Calculated properties

Within the free ion's multiplets, monoclinic Nb2Ce5O12 (space group C2/m, #12) is found to have an effective magnetic moment of the free f ion at 300 K of 2.6 μ_B.